Simulation summary

crystal & space group & system & method & remark & phonon frequency at 50% cumulative lattice thermal conductivity [THz] & phonon mean free path (MFP) at which cumulative κ reaches 50% of the total [nm] \\
\hline
β-Ga$_{2}$O$_{3}$ & C2/m & iridium dopant on a gallium site (IrGa), octahedral Ga position, charge q = 0, defect density 1e20 cm⁻³, BTE-RTA at 300 K & PBEsol (partly with r2SCAN force constants) + T-matrix and Boltzmann transport & the same calculation in r2SCAN missed its lab check & 2.1 & 69 \\
wurtzite ZnO & P6$_{3}$mc & vanadium dopant on a zinc site, RTA at 300 K, q = +1, S = 2/2, n$_{def}$ = 1×10²⁰ cm⁻³, without phonon–carrier scattering & HSE06 (partly with r2SCAN force constants) + T-matrix and Boltzmann transport & the same calculation in r2SCAN missed its lab check on dopants that give free carriers; the defect's scattering is probably a little low; leaves out scattering by the defect's spin or reorientation & 2.0 & 170 \\
zinc-blende GaAs & - & gold dopant on a gallium site (AuGa), RTA at 300 K, 1×10^20 uncharged defects per cm³, each with 2 unpaired electrons & HSE06 (partly with r2SCAN force constants) + T-matrix and Boltzmann transport & the same calculation in r2SCAN missed its lab check; leaves out scattering by the defect's spin or reorientation; rough, as its electronic state depends on the k-points & 2.5 & 73 \\
zinc-blende ZnSe & F-43m & Sb on Se's site, charge -1, no free-carrier scattering, 1e20 defects/cm³, 300 K, relaxation-time approximation & HSE06 (partly with r2SCAN force constants) + T-matrix and Boltzmann transport & the same calculation in r2SCAN missed its lab check on dopants that give free carriers; the defect's scattering is probably a little low; the change in the bonds probably reaches beyond the atoms calculated & 1.4 & 95 \\